First-principles data

[GW (G0W0 from PBE)] Ti2Pt2GeSi (space group P-4m2), (001)-plane biaxial strain: +1.5%: computed band gap = 1.14 eV
[PBE0] InAlPAs (space group R3m), in the InGaPAs lattice: computed band gap = 2.21 eV
[GFN1-xTB (tight binding)] W2S3Se (space group P-6m2), P-6m2 order with 20% unlike pairs (remark: doubtful: it relaxed to a cell whose proportions differ from the given one's by over 8%): computed band gap = 0.68 eV
[HSE06@PBE] In2GaAlO6 (space group P-6m2), +1.6% uniaxial strain along [0001]: computed band gap = 3.09 eV
[HSE] ScCu2GaO4 (space group P-3m1): computed band gap = 2.34 eV
[PBE0] 4H-Ge (space group P63/mmc): computed band gap = 1.21 eV
[WC] CdBi2Te4, sheet, in the MnBi2Te4 lattice: computed band gap = 0.72 eV
[PBE0@PBE] Bi2OSeCl2 (space group P-4m2), in the Bi2OSCl2 lattice: computed band gap = 2.50 eV